Calculated properties

We ran harmonic transition-state theory on optB88-vdW//rev-vdW-DF2 on CH3N(C)CH2* + O* → CH3N(C)CH* + OH* on Ni(111) (remark: the same calculation in rev-vdW-DF2 missed its lab check on barriers) and found that its lg(k_f/s⁻¹) at 200 °C, site-normalised, unit coverages is 0.1, its lg(k_f/s⁻¹) at 300 °C, site-normalised, unit coverages is 2.5, its lg(k_f/s⁻¹) at 400 °C, site-normalised, unit coverages is 4.2 and its log10 k_b (s⁻¹ per site, unit coverages) at 300 °C is 4.6. When the O-transfer step from adsorbed MoO3 to the Mo(110) surface, MoO3* → MoO2* + O* is calculated with harmonic transition-state theory on RPBE//rev-vdW-DF2, the log10 k_fwd (s⁻¹) at 200 °C is 8.4, the log10 k_fwd (s⁻¹) at 300 °C is 9.1, the log10 k_fwd (s⁻¹) at 400 °C is 9.6, the log10 k_b (s⁻¹ per site, unit coverages) at 300 °C is 3.4 and the base-10 logarithm of the reactive sticking coefficient at 300 °C is 0.0. We ran harmonic transition-state theory on rev-vdW-DF2 on the reaction Si2Cl6* → 2 SiCl3* on Si-terminated C54-TiSi2(111) (remark: this method missed its lab check on barriers; only an estimate, as no saddle converged) and found that its log10 k_fwd (s⁻¹) at 200 °C is 4.9, its log10 k_fwd (s⁻¹) at 300 °C is 6.3, its log10 k_fwd (s⁻¹) at 400 °C is 7.4, its log10 k_b (s⁻¹ per site, unit coverages) at 300 °C is -5.2 and its base-10 logarithm of the reactive sticking coefficient at 300 °C is -6.8. When the reaction RuCp2* + O* → Ru(Cp)* + cyclo[CH(O)CHCHCHCH]* on Ru(0001) is calculated with harmonic transition-state theory on rev-vdW-DF2 (remark: this method missed its lab check on barriers; the path may rise further; only an estimate, as no saddle converged), the lg(k_f/s⁻¹) at 200 °C, site-normalised, unit coverages is -0.5, the lg(k_f/s⁻¹) at 300 °C, site-normalised, unit coverages is 1.7, the lg(k_f/s⁻¹) at 400 °C, site-normalised, unit coverages is 3.3 and the log10 k_b (s⁻¹ per site, unit coverages) at 300 °C is -5.3. We ran harmonic transition-state theory on RPBE//rev-vdW-DF2 on the formation of cyclo[CCHCHCHCH]* and H* from a chemisorbed Cp ligand on Ir(111) and found that its log10 k_fwd (s⁻¹) at 200 °C is 2.2, its log10 k_fwd (s⁻¹) at 300 °C is 4.2, its log10 k_fwd (s⁻¹) at 400 °C is 5.6 and its log10 k_b (s⁻¹ per site, unit coverages) at 300 °C is 8.8. When dissociation of adsorbed OH into H* and O* on Rh(111) at an O precoverage of 11.9 nm⁻² (slab area 1.01 × 10⁻¹⁴ cm² per cell) is calculated with harmonic transition-state theory on optB88-vdW//rev-vdW-DF2 (remark: the same calculation in rev-vdW-DF2 missed its lab check on clean surfaces' barriers), the log10 k_fwd (s⁻¹) at 200 °C is -1.9, the log10 k_fwd (s⁻¹) at 300 °C is 0.7, the log10 k_fwd (s⁻¹) at 400 °C is 2.6 and the log10 k_b (s⁻¹ per site, unit coverages) at 300 °C is 5.9. We ran harmonic transition-state theory on RPBE//rev-vdW-DF2 on the dissociation of adsorbed CH3CC to adsorbed CH3C and C on the Al termination of γ-TiAl(110) and found that its log10 k_fwd (s⁻¹) at 200 °C is -0.3, its log10 k_fwd (s⁻¹) at 300 °C is 2.1, its log10 k_fwd (s⁻¹) at 400 °C is 3.7 and its log10 k_b (s⁻¹ per site, unit coverages) at 300 °C is 2.8. We ran harmonic transition-state theory on r2SCAN+rVV10//rev-vdW-DF2 on the reaction Ti(CH3CH(CH2)CH3)(N(CH3)2)2Cl* + H* → Ti(N(CH3)2)2Cl* + CH3CH(CH3)CH3* on Al-terminated Al3Ti(110) (remark: the same calculation in rev-vdW-DF2 missed its lab check on barriers) and found that its lg(k_f/s⁻¹) at 200 °C, site-normalised, unit coverages is 8.9, its lg(k_f/s⁻¹) at 300 °C, site-normalised, unit coverages is 9.7, its lg(k_f/s⁻¹) at 400 °C, site-normalised, unit coverages is 10.3 and its log10 k_b (s⁻¹ per site, unit coverages) at 300 °C is -1.2. We ran harmonic transition-state theory on rev-vdW-DF2 on Ti(NH2)I* dissociation into TiI* and NH2* on the N/Ti-terminated TiN(100) surface (remark: this method missed its lab check on barriers) and found that its log10 k_fwd (s⁻¹) at 200 °C is -8.3, its log10 k_fwd (s⁻¹) at 300 °C is -4.6, its log10 k_fwd (s⁻¹) at 400 °C is -2.0 and its log10 k_b (s⁻¹ per site, unit coverages) at 300 °C is 11.0. When the surface reaction SiCl2N(CH3)2(a) → SiClN(CH3)2(a) + Cl(a) on the Si termination of hexagonal MoSi2(10-11) is calculated with harmonic transition-state theory on r2SCAN+rVV10//rev-vdW-DF2 (remark: the same calculation in rev-vdW-DF2 missed its lab check on barriers), the log10 k_fwd (s⁻¹) at 200 °C is 8.8, the log10 k_fwd (s⁻¹) at 300 °C is 9.5, the log10 k_fwd (s⁻¹) at 400 °C is 10.0 and the log10 k_b (s⁻¹ per site, unit coverages) at 300 °C is 3.3. We ran harmonic transition-state theory on optB88-vdW//rev-vdW-DF2 on the reaction CF3CHCHC(CF3)O* → CF3CCHC(CF3)O* + H* on Al-terminated θ-CuAl2(001) (remark: the same calculation in rev-vdW-DF2 missed its lab check on barriers) and found that its log10 k_fwd (s⁻¹) at 200 °C is -0.5, its log10 k_fwd (s⁻¹) at 300 °C is 2.0, its log10 k_fwd (s⁻¹) at 400 °C is 3.8 and its base-10 logarithm of the reactive sticking coefficient at 300 °C is 0.0. When Co(CO)3(NO)* → Co(CO)2(NO)* + CO* on Si/CoSi2(111) (Si-terminated substrate, 16.1 added Si/nm²) (slab area 1.12 × 10⁻¹⁴ cm² per cell) is calculated with harmonic transition-state theory on optB88-vdW//rev-vdW-DF2 (remark: the same calculation in rev-vdW-DF2 missed its lab check on clean surfaces' barriers), the log10 k_fwd (s⁻¹) at 200 °C is 2.0, the log10 k_fwd (s⁻¹) at 300 °C is 4.0, the log10 k_fwd (s⁻¹) at 400 °C is 5.4, the log10 k_b (s⁻¹ per site, unit coverages) at 300 °C is 8.6 and the base-10 logarithm of the reactive sticking coefficient at 300 °C is -6.7. We ran harmonic transition-state theory on rev-vdW-DF2 on the reaction C2H5* → C2H4* + H* on Ni/Si-terminated NiSi(111) (remark: this method missed its lab check on barriers) and found that its log10 k_fwd (s⁻¹) at 200 °C is -2.6, its log10 k_fwd (s⁻¹) at 300 °C is -0.1, its log10 k_fwd (s⁻¹) at 400 °C is 1.7 and its log10 k_b (s⁻¹ per site, unit coverages) at 300 °C is -1.5. When Al(N(CH3)2)Br2* → AlBr2* + N(CH3)2* on the Al-terminated Al3Ta(110) surface is calculated with harmonic transition-state theory on RPBE//rev-vdW-DF2, the log10 k_fwd (s⁻¹) at 200 °C is 2.8, the log10 k_fwd (s⁻¹) at 300 °C is 4.7, the log10 k_fwd (s⁻¹) at 400 °C is 6.0, the log10 k_b (s⁻¹ per site, unit coverages) at 300 °C is 7.6 and the base-10 logarithm of the reactive sticking coefficient at 300 °C is -0.9.